Computed values

Silicon-site platinum in 3C-SiC (F-43m) (3C polytype, charge 0, spin 1, about Cs symmetry, nucleus: C with 3 Si at 1.84 to 1.88 Å and 1 Pt at 2.04 Å, 2.04 Å from the atom with the most spin, mean of 2 alike) was studied in hybrid DFT (HSE06) (remark: the ground state is unsure), where its ¹³C hyperfine tensor eigenvalue with the smallest absolute value equals -0.48 MHz, its A(¹³C) principal value (second largest in magnitude) equals 4.26 MHz, its largest-magnitude principal value of the ¹³C hyperfine tensor equals 25.2 MHz and its core contribution to A_iso(¹³C) equals -10.3 MHz.

Within hybrid DFT (HSE06), oxygen-site carbon adjacent to hafnium-site calcium in monoclinic HfO2 (charge 0, spin 1, on the O site with 3 Hf at a mean 2.08 Å, about C1 symmetry, nucleus: C with 1 O at 1.33 Å, 3 Hf at 2.34 to 2.75 Å and 1 Ca at 2.42 Å, part of the defect and with the most spin) is found to have a ¹³C hyperfine tensor eigenvalue with the smallest absolute value of -3.26 MHz, an A(¹³C) principal value (second largest in magnitude) of 85.0 MHz, a largest-magnitude principal value of the ¹³C hyperfine tensor of 99.6 MHz and a core contribution to A_iso(¹³C) of -69.1 MHz.

Substitutional palladium in cubic diamond (C) (charge +1, spin 1/2, about C3v symmetry, nucleus: C with 4 C at 1.54 to 1.57 Å, 2.55 Å from the atom with the most spin, mean of 6 alike) was studied in hybrid DFT (HSE06), where its ¹³C hyperfine tensor eigenvalue with the smallest absolute value equals 4.71 MHz, its A(¹³C) principal value (second largest in magnitude) equals 5.20 MHz, its largest-magnitude principal value of the ¹³C hyperfine tensor equals 8.92 MHz and its core contribution to A_iso(¹³C) equals -1.19 MHz.